formula & symmetry & system & functional & result \\
\hline
ordered ZnTe0.2Se0.8 & I-4m2 & (118)-oriented surface & r2SCAN+rVV10 & surface energy 0.63 J/m² \\
CoPbSi & F-43m & - & r2SCAN & formation energy 0.36 eV per atom \\
BeCN2 & I-4m2 & - & r2SCAN & formation energy -0.54 eV per atom \\
Al2 C3 Zr5 & R-3m & (01-12)-oriented surface & r2SCAN & work function 3.36 eV \\